Calculated properties

r2SCAN+rVV10 run on α-cristobalite SiO2(101) with 4.9 single silanols per nm², etch step (*O)3SnF + HF(g) → (*O)2SnF2···*OH (HF adding across the Sn-O back bond; Sn in place of the reacting Si atom), 1.63 nm² cell finished: transition-state ZPVE relative to that of the separated reactants = 0.01 eV, change in zero-point energy from the separated reactants to the product = 0.11 eV
r2SCAN+rVV10 run on a-SiCN:H with 39 at.% H (modeled as Si36N22C28H54), reaction Si-C + H2S → Si-SH + H-C of one molecule with one Si-C bond, at one 1.85 Å bond picked as typical, with the attacked Si bonded to 1 H, 1 N and 2 C, and the leaving C to 1 H and 3 Si at angles of 106°, 110° and 116° to the bond (remark: the glass is a bond-switching model; rough, as the saddle's unstable mode wasn't resolved) finished: change in zero-point energy from the isolated gas molecule and empty glass to the transition state = 0.04 eV
r2SCAN+rVV10 run on glassy phosphosilicate network of composition Si32P4O74 with 0.125 P atoms per Si, reaction P=O + HF → P(F)-OH of one molecule with one P=O bond, at one 1.45 Å bond picked for a low transition state, with the attacked P bonded to 4 O, and the double bond's O to 1 P (remark: the glass is a bond-switching model; other bonds change too; the highest of 2 saddles; rough, as the saddle's unstable mode wasn't resolved) finished: change in zero-point energy from the isolated gas molecule and empty glass to the transition state = 0.10 eV
r2SCAN+rVV10 run on non-crystalline ZrO2, reaction Zr-O + NH3 → Zr-NH2 + H-O of one molecule with one Zr-O bond, at one 2.03 Å bond picked for a low transition state, with the attacked Zr bonded to 7 O, and the leaving O to 3 Zr at angles of 106° and 110° to the bond (remark: a learned potential made the glass; other bonds change too; the attacked bond doesn't fully break) finished: change in zero-point energy from the isolated gas molecule and empty glass to the transition state = 0.00 eV, change in zero-point energy on reaction (from the free molecule and the empty glass) = 0.13 eV
r2SCAN+rVV10 run on clean Si(001)-2×1 with +3.0% in-plane biaxial strain, reaction SiH2Cl2(g) → SiH2Cl* + Cl* (dissociative adsorption; the two halves go to facing atoms of two dimer rows) at whichever two nearby dimer atoms give the lowest path (bare Si and bare Si), 2.51 nm² cell (remark: a bare dimer is flat rather than buckled in some state; on this stretched face a flat dimer may be lower) finished: change in the transition-state energy on including ZPE, versus separated reactants = 0.01 eV, zero-point vibrational energy (ZPVE) correction to the reaction energy of the product relative to the separated reactants = 0.02 eV